We ran r2SCAN on the (100) surface of CoSbTe (Pca2_1) (ISPIN = 1) and found that its γ_surf is 0.8 J/m². When the (11-20) surface of NiCuAl3Ge (R3m) (ISPIN = 1) is calculated with r2SCAN, the γ_surf is 1.4 J/m². When Cs2SnGeTe4 (P2_1/c) is calculated with r2SCAN+rVV10, the ΔE_f is -0.7 eV per atom. When NaPrSnSe3 (C2) is calculated with r2SCAN+rVV10, the crystallographic density D_x is 5.25 g/cm3 and the formation energy with respect to competing phases is 26 meV/atom.